compound, case, functional, remark, core-electron binding energy shift ΔCEBE of In 3d from the In mean in the defect-free film [eV]
a-In-Zn-O (cation ratio In:Zn = 2:1), "In atom (neighbours O at 2.08, 2.11, 2.17, 2.25 and 2.35 Å; H at 1.81 Å; nearest metal Zn at 3.03 Å; 1.81 Å from the defect) at interstitial H (charge -1; as H on metal; nearest metals In at 1.8 Å, In at 1.8 Å, In at 3.2 Å, In at 3.5 Å and In at 3.6 Å)", HSE06 ΔSCF on r2SCAN geometries, "not checked against measurements; a learned potential made the glass; usually not the lowest form at this charge; includes a lasting rearrangement of the glass; without the cell's charged background, about 0.2 eV higher per unit of positive charge", -0.29
amorphous In-Ga oxide (In:Ga = 1:2), "In atom (neighbours O at 2.06, 2.18, 2.20, 2.20 and 2.31 Å; nearest metal Ga at 2.99 Å; 3.96 Å from the defect) at an O vacancy (charge +2; the missing O was bonded to 3 In and 1 Ga; nearest metals In at 2.3 Å, In at 2.3 Å, Ga at 2.5 Å, In at 2.9 Å and Ga at 3.6 Å)", HSE06 ΔSCF on r2SCAN geometries, "not checked against measurements; a learned potential made the glass; includes a lasting rearrangement of the glass; without the cell's charged background, about 0.2 eV higher per unit of positive charge", 0.42